HfCl₄ adsorbed on OH/H₂O-terminated GaN(0001), 3 OH and 1 H₂O per 4 top Ga atoms, molecular adsorbate, areal density 0.95 nm⁻² by RPBE-D3//r2SCAN+rVV10 (remark: not checked against measurements; the slab has an unscreened polarization field; the surface is metastable, as it has a lower form; a bond of the surface opens) => adsorption energy, defined as E(adsorbate/surface) − E(surface) − E(free adsorbate) -1.44 eV
scandium-doped wurtzite AlN (27.1% of cation sites), (0001) film, -1% epitaxial strain, one Al₃₅Sc₁₃N₄₈ SQS supercell, single-domain state by r2SCAN meta-GGA (remark: not checked against measurements) => piezoelectric charge constant d33,f of a clamped film, perpendicular to the film plane 6.85 pm/V
bare C54-TiSi2(001), intact adsorbed HfCl4, coverage 0.64 per nm² by r2SCAN on r2SCAN+rVV10 geometries (remark: the thin slab distorts; the surface is metastable, as it has a lower form; partly dissociated, with a bond stretched by over 18%) => work function (WF) of the surface with the adsorbed species 4.51 eV
CuAl₂ in I4/mcm, one Cl atom captured by the Cu monovacancy, Cl surrounded by 4 Al and 2 Cu, one Al atom transferred from the Al to the Cu sublattice by r2SCAN+rVV10 on rescaled r2SCAN geometries (remark: not checked against measurements) => interstitial Cl–vacancy binding energy without zero-point correction (positive = attractive) 0.72 eV, E_b(Cl–vacancy) for interstitial Cl (positive = bound, incl. r²SCAN ZPE) 0.72 eV
Si cluster model Si(SiH₃)₂(OH)-H undergoing Si-H oxidation by H₂O₂ in water, with 3 extra water molecules treated explicitly, 1 mol L⁻¹ etchant, oxidation via a multistep mechanism by ωB97M-V/SMD//B3LYP-D4 (remark: this method missed its lab check; probably too high, as this functional overestimates saddles with a long O-O bond) => Gibbs energy of the second transition state relative to the separated reactants (H-O forms, Si-H breaks, O-O breaks and 2 H transfers, 25 °C) 132.2 kJ/mol
gaseous Nb(NtBu)H3, name: (tert-butylimido)trihydridoniobium by ωB97M-V without VV10//ωB97X-D3(BJ) => dipole moment 0.68 D
pristine tungsten (110) substrate, Cl atom (in Cl3W; bonded to W, and to 2 W of the surface) of reacted WCl5 (split into Cl3W (on W) and 2 × Cl (on W)), 0.88 nm⁻² coverage by r2SCAN+rVV10 (remark: other products may be lower) => r(Cl-W) 2.55 Å, minimum adsorbate–substrate bond length d(Cl–W) 2.53 Å, longest adsorbate–surface Cl–W bond 2.62 Å, Δz above the uppermost heavy atom of the adsorbate-free surface 2.1 Å
the gas-phase dissociation TaF3Cl⁺ → TaF3 + Cl⁺ by ωB97M-V//ωB97X-D3(BJ) (remark: not checked against measurements) => reaction energy for dissociation at 0 K 9.52 eV